Simulation summary

At the DFT (PBEsol) level, a V<sub>P</sub> (q = 0) center in SrSnP (space group P4/nmm, tetragonal) (24-atom cell) shows a largest atomic shift in the host crystal of 0.257 angstrom. At the DFT (PBEsol) level, a H<sub>i</sub> (q = 0) center in HfTi<sub>5</sub>N<sub>6</sub> (space group C2/m, monoclinic) (24-atom cell) shows a largest atomic shift in the host crystal of 0.115 angstrom. At the r2SCAN meta-GGA level, a B<sub>i</sub> (q = 0) center in ordered W<sub>0.6</sub>Mo<sub>0.4</sub>N (space group Cm, monoclinic) (30-atom cell) shows a largest atomic shift in the host crystal of 0.799 angstrom. According to DFT (PBEsol), a Zr<sub>i</sub> (q = 0) center in ordered Hf<sub>0.5</sub>Zr<sub>0.5</sub>C (space group R-3m, rhombohedral) (28-atom cell) has a largest atomic shift in the host crystal of 0.431 angstrom.